HSE06 run on o-HfO2 (Pca2_1), complex formed by the hydrogen interstitial and a substitutional tantalum impurity at the hafnium site, charge -3, spin 1/2, about C1 symmetry, nucleus: Hf with 7 O at 2.06 to 2.19 Å, 3.48 Å from the atom with the most spin (remark: the electron may be partly the host's own) finished: net spin within the atom's Voronoi cell = 0.006 electrons, N_d↑ − N_d↓ in the atom's PAW sphere = 0.006 electrons
PBEsol on HSE06 geometries run on cubic GaP, substitutional tin impurity at the phosphorus site, charge +1, spin 1, about C3v symmetry, nucleus: Ga with 4 P at 2.35 to 2.38 Å, 5.98 Å from the atom with the most spin, mean of 6 alike (remark: the ground state is unsure) finished: net spin within the atom's Voronoi cell = 0.016 electrons
HSE06 run on 4H-CSi, complex formed by a substitutional vanadium impurity at the silicon site and a silicon antisite on the carbon site, 4H polytype, charge +2, spin 1/2, on the hexagonal site of C and the hexagonal site of Si, about Cs symmetry, nucleus: Si with 3 C at 1.77 to 1.92 Å and 1 V at 2.17 Å, 2.17 Å from the atom with the most spin, mean of 3 alike finished: net spin within the atom's Voronoi cell = -0.007 electrons, spin-up minus spin-down s occupation in the atom's PAW sphere = -0.005 electrons, p-orbital spin population in the atom's PAW sphere = -0.013 electrons, N_d↑ − N_d↓ in the atom's PAW sphere = 0.006 electrons
PBEsol on HSE06 geometries run on alpha-Al2O3 (R-3c), complex formed by a substitutional yttrium impurity at the aluminum site and a substitutional magnesium impurity at the aluminum site, charge 0, spin 1/2, about C1 symmetry, nucleus: Al with 6 O at 1.80 to 1.99 Å, 1.97 Å from the atom with the most spin finished: net spin within the atom's Voronoi cell = -0.005 electrons
HSE06 run on diamond cubic Si, complex formed by the vanadium interstitial and a substitutional gold impurity, charge 0, spin 1, about C3v symmetry, nucleus: Si with 4 Si at 2.32 to 2.42 Å and 1 V at 2.51 Å, 2.51 Å from the atom with the most spin, mean of 3 alike finished: net spin within the atom's Voronoi cell = 0.020 electrons, spin-up minus spin-down s occupation in the atom's PAW sphere = -0.008 electrons, p-orbital spin population in the atom's PAW sphere = -0.017 electrons, N_d↑ − N_d↓ in the atom's PAW sphere = 0.011 electrons
HSE06 run on wurtzite AlN (P6_3mc), complex formed by a substitutional titanium impurity at the aluminum site and a substitutional hafnium impurity at the aluminum site, charge 0, spin 1, about C1 symmetry, nucleus: Hf with 4 N at 2.02 to 2.09 Å, part of the defect, 2.91 Å from the atom with the most spin finished: net spin within the atom's Voronoi cell = 0.255 electrons, spin-up minus spin-down s occupation in the atom's PAW sphere = 0.002 electrons, p-orbital spin population in the atom's PAW sphere = 0.013 electrons, N_d↑ − N_d↓ in the atom's PAW sphere = 0.144 electrons
HSE06 run on monoclinic O2Zr (P2_1/c), complex formed by the hydrogen interstitial and a substitutional scandium impurity at the zirconium site, charge -1, spin 1/2, about C1 symmetry, nucleus: Zr with 7 O at 2.04 to 2.29 Å, 3.39 Å from the atom with the most spin (remark: this charge is never the stable one) finished: net spin within the atom's Voronoi cell = 0.049 electrons, spin-up minus spin-down s occupation in the atom's PAW sphere = 0.004 electrons, N_d↑ − N_d↓ in the atom's PAW sphere = 0.035 electrons